Simulation summary

With DFT-PBEsol, we obtain for the (110) surface of ZnTe [F-43m] (13.1 Å film) a calculated direct gap E_g,dir of 1.485 eV. In the lab, bulk ZnTe (sphalerite, F-43m) shows a band gap of 2.25 eV (at Γ).
Calculations on the (100) surface plane of Ga3In2Sb5 [Imm2] (8.9 Å thick film) with WC (remark: doubtful: it includes the strain energy of another functional's geometry) yield a surface formation energy of 0.51 J m⁻².
Calculations on the (010) surface plane of Mo2N3Zr [Cmc21] (15.0 Å thick film) with DFT-PBEsol yield a surface formation energy of 1.94 J m⁻².
Calculations on the neutral point defect Vac_{V} (site 3 of 3) in N2TaV [P3] (periodic cell with 36 atoms) with TPSS yield a density of states within about 0.4 eV of the Fermi energy of 0.259 states/eV per atom.
Calculations on HfReS2Te2 [Imm2] with WC yield a calculated VBM–CBM gap of 0.00 eV.
Calculations on the point defect Ni_{Li} (site 1 of 2) in Li2NbO6Ta [R3] (substitution level 1/8) with PBE0 yield a calculated largest energy gap near the Fermi level of 4.150 eV, a calculated energy of the lowest unoccupied state relative to the highest occupied state of 0.000 eV, a net μ_spin per cell of 1 μB and a largest local magnetic moment (spin contribution) of 1.637 μB.
Calculations on the point defect Sb_{Si} (next to 1 Co and 3 Ni) in Co2NiSi6 [P-3m1] (substitution level 1/24) with DFT-PBEsol yield a unit cell dimension a of 3.802 Å, a unit-cell edge length c of 9.267 Å, a mean distance between the dopant and its 4 nearest neighbours of 2.417 Å and a change in average atomic volume of 2.400 %.
With DFT-PBEsol, we obtain for MgZn [Pmmn] a density of states within about 0.2 eV of the Fermi energy of 0.280 states/eV per atom and a ⟨v_F⟩ of 10.20 10⁵ m/s.
Calculations on HfN2Ti2Zr [Cmmm] with PET-OMat-S (machine-learned potential) yield a volume of 14.1 Å3/atom.
With DFT-PBEsol, we obtain for CaCdSb2Zn [P3m1] a volume of 26.5 Å3/atom.
With DFT-HSE06, we obtain for gadolinium scandate [Pnma] a total magnetic moment per atom of 1.40 μ_B/atom.
Calculations on a two-dimensional (2D) nanosheet of In2SSe [P3m1] (N = 4 layers) with HSE06@PBE yield a calculated VBM–CBM gap of 1.42 eV.